First-principles data

We ran r2SCAN+rVV10 on Mo replacing W (Mo_W) in ditungsten carbide (Pbcn, orthorhombic) (1/16 substitution) and found that its density of states within about 0.4 eV of the Fermi energy is 0.461 states/eV per atom.
When MnFe₄PdNi₄ (P4mm, tetragonal) is calculated with PBEsol, the density of states within about 0.4 eV of the Fermi energy is 0.941 states/eV per atom, the spin polarisation of the electronic states near the Fermi level is -23.98 % and the highest spin magnetic moment among all atomic sites is 3.054 Bohr magnetons.
When a neutral Li interstitial (Liᵢ) in Al₃N₂As (P3m1, trigonal) (36-site supercell) is calculated with HSE06, the density of states within about 0.4 eV of the Fermi energy is 0.081 states/eV per atom.
When ScCu₂Al₃ (P6/mmm, hexagonal) is calculated with LDA (VWN), the density of states within about 0.4 eV of the Fermi energy is 0.318 states/eV per atom.
We ran AM05 on a neutral In-on-Au antisite in Ni2AuIn (P4/mmm) (32-atom cell) (remark: doubtful: the average over energy may be far from the value at the Fermi level itself, and can even change the other way) and found that its density of states within about 0.4 eV of the Fermi energy is 0.461 states/eV per atom.
When Pd₃NiSi₄ (Pm, monoclinic) is calculated with MS1, the density of states within about 0.4 eV of the Fermi energy is 0.284 states/eV per atom.
We ran PBEsol on P replacing Sb (P_Sb) in CdSb₂ (P3̄m1, trigonal) (1/18 substitution) and found that its density of states within about 0.4 eV of the Fermi energy is 0.438 states/eV per atom.
When the neutral S self-interstitial (Sᵢ) in Hf₂ZrNbS₈ (Pm, monoclinic) (24-site supercell) is calculated with r2SCAN+D3(BJ), the density of states within about 0.4 eV of the Fermi energy is 0.142 states/eV per atom.
When a neutral Ge vacancy (next to 1 C) in Ge3Si8C (Cm) (36-atom cell) is calculated with HSEsol+SOC, the density of states within about 0.4 eV of the Fermi energy is 0.113 states/eV per atom.
We ran r²SCAN on a neutral Ti vacancy in TiRh2Al (I4/mmm) (32-atom cell) and found that its density of states within about 0.4 eV of the Fermi energy is 0.384 states/eV per atom.
We ran r²SCAN on a neutral In vacancy (6-fold site) in In5GaS8 (I-4) (28-atom cell) and found that its density of states within about 0.4 eV of the Fermi energy is 0.107 states/eV per atom.
When Y₅ScGa₂O₂ (Amm2, orthorhombic) is calculated with TASK, the density of states within about 0.4 eV of the Fermi energy is 0.559 states/eV per atom.
We ran rVV10 on Ta₂Mo₂SSe₆I (Pm, monoclinic) (near configuration) (remark: doubtful: the average over energy may be far from the value at the Fermi level itself, and can even change the other way) and found that its density of states within about 0.4 eV of the Fermi energy is 0.401 states/eV per atom.
We ran HSE06 on Si replacing C (Si_C) in MAX-phase Mo₂GaC (1/8 substitution) and found that its density of states within about 0.4 eV of the Fermi energy is 0.378 states/eV per atom.
When Sr₂Rh₂GeSi (P4mm, tetragonal) is calculated with PBEsol, the density of states within about 0.4 eV of the Fermi energy is 0.522 states/eV per atom.
When Fe₃Al₄ (C2/m, monoclinic) is calculated with PBEsol, the density of states within about 0.4 eV of the Fermi energy is 0.626 states/eV per atom, the spin polarisation of the electronic states near the Fermi level is -31.86 % and the highest spin magnetic moment among all atomic sites is 1.934 Bohr magnetons.